Formula, Symmetry, Functional, Result
cesium copper americium bromide (Cs2CuAmBr6), Fm-3m, r2SCAN+rVV10, ħω_p 1.05 eV; rms band velocity at the Fermi level 1.80 ×10⁵ m/s; product of resistivity and mean free path 86.9 ×10⁻¹⁶ Ω m²; current spin polarisation P 100 %
LaNiC, P-1, r²SCAN, ħω_p 3.44 eV; rms band velocity at the Fermi level 3.81 ×10⁵ m/s; product of resistivity and mean free path 17.1 ×10⁻¹⁶ Ω m²; smallest intraband plasma frequency 2.93 eV; Drude plasma energy (maximum over directions) 3.93 eV; ρ × λ (best axis) 13.9 ×10⁻¹⁶ Ω m²